PtRh3Cu2Al10 [Amm2]
functional: GGA-PBEsol
formation energy: -0.59 eV atom⁻¹

C₂TaZr₃ [Pm]
functional: r2SCAN+rVV10
density of states N(E) averaged over approximately EF ± 0.4 eV: 0.659 states/eV per atom

CuGaMg₄ [I422]
functional: GGA-PBEsol
volume per atom: 18.8 Å³/atom

Nb₂O₆Pb [Pmma], on the lattice of BaNb2O6
functional: HSE06
onset energy of strong light absorption (abs. coeff. 10/μm): 3.997 eV
reflectance at 589 nm: 17.49 %
n(589 nm): 2.438
Im(ñ) at 589 nm: 0.000
n(193 nm): 2.112
Im(ñ) at 193 nm: 1.931
lab value: unstrained Nb2O6Pb (changbaiite (trigonal), R3m): refractive index = 2.476 (at 589 nm, in the basal plane)